Calculations on Mg₂Pt₄B [Cmmm] with r2SCAN yield a cell parameter a of 4.171 Å, a unit cell dimension b of 11.90 Å, a c-axis lattice parameter of 4.210 Å, a density of 13.35 g/cm³, an average nearest-neighbour interatomic distance of 2.298 Å and a shortest Pt–neighbor distance in the first coordination shell of 2.086 Å. With PBEsol, we obtain for Mn₄Pt₂CuAg [C222] (under biaxial strain of +1% in the (001) plane) a calculated VBM–CBM gap of 0.00 eV. Calculations on CuAuInSn₂ [P3m1] with PBEsol yield a bulk modulus of 64 GPa. Calculations on NiPt₂ [Cmmm] with SCAN yield a net magnetization of 0.52 μB/atom.